DFT results

PtPdSi$_2$ in P2$_1$/m, [010] axis strained uniaxially by -0.5% | GGA-PBEsol | E(ε) − E(0): 0.179 meV per atom | σ$_{uniaxial}$ (tensile > 0): -0.585 GPa
Al4As3Sb in R3m, +1% biaxial strain in the (0001) plane | GGA-PBE | E(ε) − E(0): 2.043 meV per atom | average in-plane stress (tensile positive): 1.315 GPa
NbTaLi$_2$O$_6$ in R$\bar{3}$, [0001] axis strained uniaxially by +2.4% | LDA | E(ε) − E(0): 3.993 meV per atom | σ$_{uniaxial}$ (tensile > 0): 5.589 GPa
SnW$_2$TaSe$_3$S$_5$ in P3m1, (0001)-plane biaxial strain: +1.6% | vdW-DF-cx (remark: doubtful: it includes the strain energy of another functional's geometry) | E(ε) − E(0): 5.250 meV per atom
GaInSc$_2$O$_6$ in R3, under uniaxial strain of +3% in the [1$\bar{1}$00] direction, other dimensions fixed | PET-OMAD-S (machine-learned potential) | E(ε) − E(0): 9.058 meV per atom | σ$_{uniaxial}$ (tensile > 0): 8.371 GPa
SiO$_2$ in C2, [010] axis strained uniaxially by -2% | optB88-vdW | E(ε) − E(0): 1.355 meV per atom | σ$_{uniaxial}$ (tensile > 0): -1.252 GPa
Sn3Si7 in R3m, -2.4% biaxial strain in the (0001) plane | r²SCAN | E(ε) − E(0): 15.55 meV per atom | average in-plane stress (tensile positive): -4.443 GPa
CaSn3Se2S2 in P4/mmm, -2% biaxial strain in the (001) plane | GGA-PBEsol | E(ε) − E(0): 10.26 meV per atom | average in-plane stress (tensile positive): -3.492 GPa
Co8Ge5Si3 in R3, +6.75% shear strain between [0001] and [1-100] | SevenNet-0 (machine-learned potential) | E(ε) − E(0): 9.284 meV per atom | shearing stress: 3.695 GPa
SnZrS$_2$Se$_2$, two-dimensional (2D) nanosheet, -1% uniaxial strain along the shortest lattice vector | PET-OMat-S (machine-learned potential) | E(ε) − E(0): 0.762 meV per atom | uniaxial membrane stress (negative in compression): -0.601 N/m
Sn$_2$GeSe$_3$ in P$\bar{3}$m1, (0001)-plane biaxial strain: -0.75% | MACE-MPA-0 (machine-learned potential) | E(ε) − E(0): 0.495 meV per atom | average in-plane stress (tensile positive): -0.410 GPa
Cd2SSe in Cm, +3% shear strain between [100] and [010] | PET-MAD-S 1.6 (machine-learned potential) | E(ε) − E(0): 1.074 meV per atom | shearing stress: 0.405 GPa